Formula  Case  Method  Remark  O 1s BE shift (initial state only) vs. mean O BE of the defect-free film [eV]  O 1s binding energy shift in the initial-state approximation, relative to the same atom without the defect [eV]
amorphous InGaZnO4  O atom (bonded to 1 In, 1 Ga and 1 Zn; 2.70 Å from the defect) at an O vacancy holding one H (charge +1; as H on metal; the missing O was bonded to 2 Ga and 1 Zn; nearest metals Zn at 2.2 Å, Ga at 2.2 Å, Ga at 2.4 Å, Zn at 2.8 Å and Ga at 3.2 Å)  r2SCAN  not checked against measurements; a learned potential made the glass; without the cell's charged background, about 0.2 eV higher per unit of positive charge; with the core hole its sign may differ  -0.56  -0.27